## Ti5Ga2Ge (I4/mcm)
r2SCAN meta-GGA results
number of electrons in occupied 3d states per Ti atom: 2.9
titanium 3d band centre (filled states only, Fermi level at zero): -1.48 eV
number of electrons in occupied 4s states per Ga atom: 1.2
gallium 4s band centre (filled states only, Fermi level at zero): -6.83 eV
number of electrons in occupied 4p states per Ga atom: 2.6
gallium 4p band centre (filled states only, Fermi level at zero): -2.56 eV

## AgCu4As3O12 (C2/c)
r2SCAN meta-GGA results
splitting between the top valence band and the next same-spin band: 0.00 eV

## PuAgRbCl5 (C2/c)
r2SCAN+rVV10 shifted to the HSE06 gap results
refractive index n at 18° from [100] (λ = 589 nm): 1.70
refractive index at 37° from [001] at a wavelength of 589 nm: 1.71
index of refraction for b-polarized light (589 nm): 1.72

## AgRh2Ba6 (P-31m)
r2SCAN meta-GGA results
number of electrons in occupied 5p states per Ba atom: 6.0
barium 5p band centre (filled states only, Fermi level at zero): -14.06 eV
number of electrons in occupied 4d states per Rh atom: 9.1
rhodium 4d band centre (filled states only, Fermi level at zero): -1.69 eV
number of electrons in occupied 4d states per Ag atom: 9.9
silver 4d band centre (filled states only, Fermi level at zero): -4.88 eV

## C8H9CoNO6 (P-1)
r2SCAN+rVV10 results
modulus of elasticity in shear: 12.4 GPa
modulus of elasticity: 32.6 GPa
ν: 0.31
crystallographic density Dx: 2.01 g/cm^3
bulk modulus: 22.5 GPa
universal anisotropy index (5G_V/GR + KV/KR − 6): 4.2

## C6H6NNaO3S (P2_1/c)
HSE06 hybrid DFT results
computed smallest direct band-gap energy Eg,dir: 4.27 eV
bandgap calculated with spin–orbit coupling (SOC): 4.13 eV

## Al2Mg2BaN4 (Cm)
r2SCAN+SOC results
spin splitting ΔEVB: 5 meV
conduction-band spin splitting: 0.00 meV

## VSnCaF6 (P-31c)
r2SCAN+U results
average atomic basin volume of calcium from Bader analysis: 11.9 Å3
average atomic basin volume of tin from Bader analysis: 20.4 Å3
average atomic basin volume of vanadium from Bader analysis: 10.6 Å3
average atomic basin volume of fluorine from Bader analysis: 16.1 Å3

## Ti2MgO4 (I4_1/a)
HSE06 hybrid DFT results
computed band gap: 1.8 eV

## Ga2CoZr3Hf3 (P-62m)
r2SCAN meta-GGA results
average volume per atom: 19 Å^3/atom

## C6H12O4S (P2_1)
r2SCAN+rVV10 results
average Bader charge of C: 0.31 e
average Bader charge of H: 0.24 e
average Bader charge of O: -1.19 e
average Bader charge of S: -0.02 e

## PbSe (Pm-3m)
r2SCAN+rVV10 results
average atomic basin volume of lead from Bader analysis: 24.0 Å3
average atomic basin volume of selenium from Bader analysis: 28.3 Å3